FePd2Cu2Be5 (P4/mmm); DFT (r2SCAN); magnetic moment 0.00 Bohr magnetons per atom
chromous orthosilicate (Cr<sub>2</sub>SiO<sub>4</sub>) (#121); r²SCAN+U; magnetic moment 0.00 Bohr magnetons per atom
Be<sub>4</sub>Y<sub>2</sub>O<sub>7</sub> (#81); DFT (r2SCAN); magnetic moment 0.00 Bohr magnetons per atom
Cs2CdO2 (I4/mmm); DFT (r2SCAN); magnetic moment 0.00 Bohr magnetons per atom
BiHgO2I (C2/c); r²SCAN+D4; magnetic moment 0.00 Bohr magnetons per atom
CrFeBr<sub>6</sub> (#146); r²SCAN+rVV10; magnetic moment 0.00 Bohr magnetons per atom
Mn2O3(OH) (P21/m); r²SCAN+U; magnetic moment 0.00 Bohr magnetons per atom
AlTaOs<sub>2</sub> (#225); DFT (r2SCAN); magnetic moment 0.00 Bohr magnetons per atom
ThNi4P2 (P42/mnm); DFT (r2SCAN) (remark: the magnetic order is undecided); magnetic moment 0.12 Bohr magnetons per atom
NiTbH<sub>3</sub> (#63); DFT-PBE (remark: 4f moments left out); magnetic moment 0.08 Bohr magnetons per atom
TiZrAs (#129); DFT (r2SCAN); magnetic moment 0.00 Bohr magnetons per atom
Ag2MgF4 (Cmmm); hybrid DFT (HSE06); magnetic moment 0.00 Bohr magnetons per atom